Computed values

r2SCAN run on Mn2Co3Ni (Cmmm), (111) surface finished: surface energy = 2.38 J/m²
r2SCAN run on NiFe3Zr2 (010) surface (P1) finished: surface energy = 2.32 J/m²
r2SCAN run on Al2ZnMgO5 (01-13) surface (P3m1) (remark: may be polar) finished: surface energy = 1.51 J/m²
r2SCAN run on GaBeMg (210) surface (Pnma) finished: surface energy = 0.94 J/m²
r2SCAN+U+rVV10 run on Li2V4O11 (C2/m), (001) surface, another cut (remark: perhaps lowered by a distortion) finished: surface energy = 0.61 J/m²
r2SCAN run on GaFe22B6 (100) surface (F-43m) finished: surface energy = 2.55 J/m²
r2SCAN+rVV10 run on Al3CuPN5 (111) surface (P-421m) (remark: may be polar) finished: surface energy = 2.73 J/m²
r2SCAN run on Ga8Pd3Tm3 (121) surface (Immm) finished: surface energy = 1.41 J/m²
r2SCAN run on double perovskite BiYBa2O6 (311) surface (Fm-3m) finished: surface energy = 1.14 J/m²
r2SCAN+rVV10 run on ordered CaSe0.5S0.5 (01-13) surface (P3m1) (remark: may be polar) finished: surface energy = 0.93 J/m²
r2SCAN run on EuB2O4 (C2/c), (100) surface finished: surface energy = 0.39 J/m²
r2SCAN+rVV10 run on PtRbCsGe2 (010) surface (P-1) finished: surface energy = 0.33 J/m²